DFT results

| Compound | Symmetry | Theory | Mass per unit volume [g/cm³] | Cohesive energy E$_c$ [eV/atom] | lab value |
|---|---|---|---|---|---|
| monoclinic Ge$_5$SSe$_4$ | Cm, monoclinic | r²SCAN | 5.04 | 3.41 | - |
| orthorhombic NY | Cmmm, orthorhombic | r²SCAN | 5.29 | 6.20 | NY (Fm-3m): density = 5.887 g/cm³ (X-ray), cohesive energy = 1197 kJ/mol (heats of formation) |